Cr₂MnNbO₈ [Cm, No. 8]
functional: hybrid DFT (HSE06)
largest spin moment on one atom: 2.751 μB

Co₂GaU₂ [P4/mbm, No. 127]
functional: DFT-PBEsol
volume: 16.3 Å³ per atom

CuErO₃ [R3̄c, No. 167]
functional: SevenNet-0 (machine-learned potential)
remark: not the ground state; without LO-TO splitting
highest zone-center phonon: 563 cm⁻¹

AlSe2 [P1], on the lattice of GaSe2
functional: hybrid DFT (HSE06)
computed smallest direct gap: 2.098 eV
shear modulus (Hill average): 12.07 GPa
Young's modulus (Hill average): 29.34 GPa
Poisson's ratio (Hill average): 0.215
longitudinal speed of sound in a polycrystal: 2.948 km/s
transverse speed of sound in a polycrystal: 1.775 km/s

AsSb₂SeY₄ [P2/m, No. 10]
functional: DFT-PBEsol
density of states within about 0.2 eV of the Fermi level: 0.246 states/eV per atom
shear modulus (Hill average): 45.76 GPa
Young's modulus (Hill average): 113.8 GPa
Poisson's ratio (Hill average): 0.244
longitudinal speed of sound in a polycrystal: 4.735 km/s
transverse speed of sound in a polycrystal: 2.757 km/s

As₂Cr [Pnnm, No. 58]
functional: OFR2
remark: not the ground state
magnetic moment: 0.67 μB per atom

C12H12Br2Cl2CuN2 [P-1]
functional: rVV10
largest spin moment on one atom: 0.477 μB

Co4Pd4PtCu4 [I4/m]
functional: EAM (force field)
lowest optical phonon at the zone centre (negative if imaginary): 72.38 cm⁻¹

AgCr₄Se₈Zn [F4̄3m, No. 216]
functional: DFT-PBEsol
volume: 20.4 Å³ per atom

Al₃B₂In₂Sb₇ [R3m, No. 160]
functional: PET-OMat-S (machine-learned potential)
formation energy: 0.19 eV per atom

B11 AgTi, [110] axis strained uniaxially by -0.8%
functional: LAK
density of states within about 0.2 eV of the Fermi level: 0.376 states/eV per atom

FeMoV₆ [Pm3̄, No. 200]
functional: RPA@r²SCAN
energy relative to the P4/mmm structure: 66.60 meV/atom

GeO₈SnZn₄ [C2/m, No. 12]
functional: rigid-ion Morse (force field)
lowest optical phonon at the zone centre (negative if imaginary): 111.8 cm⁻¹

Pb₄Se₂SnTe₃ [R3̄m, No. 166]
functional: hybrid DFT (HSE06)
computed smallest direct gap: 0.770 eV

AlHfNiPd [F4̄3m, No. 216]
functional: DFT (LDA)
volume: 14.5 Å³ per atom

Ga₃InP₃Sb [P3m1, No. 156]
functional: BEEF-vdW
bulk modulus: 58 GPa

In5N3P2 [R3m]
functional: DFT (r2SCAN)
volume: 19.3 Å³ per atom

GaB5N3P3 [Cm]
functional: DFT-PBEsol
volume: 9.7 Å³ per atom

PbS₂Sn [Amm2, No. 38], ε_biax = +2% in the (001) plane, all other strains zero
functional: HISS
remark: doubtful: the k-points may have missed a band edge, or a crossing of bands
electron effective mass: 0.22 electron masses

Pd₉V₇ [I4/mmm, No. 139]
functional: MACE-MPA-0 (machine-learned potential)
formation energy: -0.20 eV per atom

Al₂P₂Sr [P6₃/mmc, No. 194]
functional: r²SCANh
computed band gap: 0.79 eV

O₄WZn [P1̄, No. 2]
functional: HSE06+BSE
binding energy of the lowest direct exciton: 0.543 eV
energy of the lowest bright exciton: 3.824 eV
refractive index at 589 nm with excitons: 2.316
experiment: O4WZn (P2/c): refractive index 2.2

CdLi₂MgSb₂ [P4̄m2, No. 115], in the unit cell of Li₂MgCdBi₂
functional: sX-LDA
computed smallest direct gap: 0.978 eV
hole mass (harmonic mean over directions): 0.174 m_e

O [I4/mmm], at 4 GPa, started as Fmmm
functional: r²SCAN+D3(BJ)
remark: doubtful: the cell's symmetry or starting geometry may have kept it from a lower structure
density of states within about 0.2 eV of the Fermi level: 0.354 states/eV per atom
mean Fermi velocity: 6.030 10⁵ m/s
enthalpy relative to the I4/mmm structure: 0.000 meV/atom

LiNbPtZn [F4̄3m, No. 216]
functional: N12
electron effective mass: 0.21 electron masses

As₃In₅S₃ [Pmm2, No. 25]
functional: PET-MAD-S 1.6 (machine-learned potential)
volume: 28.5 Å³ per atom

Ag₂LaY₃ [P4/mmm, No. 123]
functional: PBEsol+SOC
volume: 26.3 Å³ per atom

BaCo3Cu2 [P6/mmm]
functional: DFT-PBEsol
remark: without LO-TO splitting
highest zone-center phonon: 268 cm⁻¹

CuLa₃ [Pnma, No. 62]
functional: DFT (r2SCAN)
volume: 31.5 Å³ per atom

FeGaI₆ [Cm, No. 8]
functional: rev-vdW-DF2
magnetic moment: 0.62 μB per atom

GaIn₂Sb₃ [C2/m, No. 12], C2/m atomic arrangement
functional: PET-MAD-S 1.6 (machine-learned potential)
shear modulus (Hill average): 23.64 GPa
Young's modulus (Hill average): 61.66 GPa
highest zone-centre vibration of the computed cell: 144.3 cm⁻¹
Poisson's ratio (Hill average): 0.304
longitudinal speed of sound in a polycrystal: 3.482 km/s
transverse speed of sound in a polycrystal: 1.847 km/s

UO2Cl2 [R-3m]
functional: DFT (r2SCAN)
computed smallest direct gap: 2.498 eV